Computed values

r²SCAN+rVV10 gives the reaction O-Zr(C5H5)(NMe2)2* + H → O-Zr(C5H5)(NMe2)* + HNMe2 (ligand's removal by a hydrogen atom; following O-H* + ZrCp(NMe2)3 → O-Zr(C5H5)(NMe2)2* + HNMe2; the grafted Zr is bonded to one O of the surface) on hydroxylated α-cristobalite SiO2(101) with 4.9 single silanols per nm² (1.63 nm² simulation cell) (remark: not checked against measurements; other bonds change too) a reverse activation energy from the adsorbed products of 1.48 eV and an energetic span of the reaction path, desorption included (largest rise from any state to a later one) of 1.20 eV.